When a slab model of the monoclinic HfO2 (110) surface (P21/c, free-standing, 8 cation layers) (both in-plane lattice parameters strained by +1.5%, bare faces) is calculated with HSE06 on r2SCAN+rVV10 geometries (remark: this method missed its lab check; the k-mesh can miss a band edge), the ionization energy from the bulk VBM averaged over both surfaces is 6.80 eV.

We ran one-shot HSE06 on r2SCAN+rVV10 orbitals and geometries on an isolated slab with 6 metal-atom layers built from bulk ferroelectric Pca21 ZrO2 in the (001) orientation (polar axis c, 1×2 cell, with 2 × (OH⁻ added on the positive face and H⁺ added on the negative face), doped with 2 N for O and 1 O vacancy per 53 Å² cell, dopants in the outermost cation layer at the polarization's negative face) (remark: not checked against measurements; sensitive to the arrangement of H; the k-mesh can miss a band edge) and found that its ionisation energy of the positively polarised face is 7.05 eV, its ionisation energy I of the surface with negative bound charge is 7.22 eV, its electron affinity E_vac − EC on the side with positive bound polarization charge is 2.22 eV, its Eea (negatively polarised face) is 2.39 eV and its calculated band gap Eg (counting any surface states) is 4.83 eV.

When an isolated slab with 8 metal-atom layers built from bulk ferroelectric Pca21 Hf0.5Zr0.5O2 in the (011) orientation (polar axis c, Hf and Zr in alternate planes, at -3% biaxial strain, bare, faces named by its polarization as cut) is calculated with HSE06 on r2SCAN+rVV10 geometries (remark: not checked against measurements; the film left that phase as it relaxed, and what it became depends on the search; the k-mesh can miss a band edge), the ionisation energy of the positively polarised face is 6.64 eV, the ionisation energy I of the surface with negative bound charge is 6.64 eV, the electron affinity E_vac − EC on the side with positive bound polarization charge is 1.64 eV, the Eea (negatively polarised face) is 1.63 eV and the calculated band gap Eg (counting any surface states) is 5.00 eV.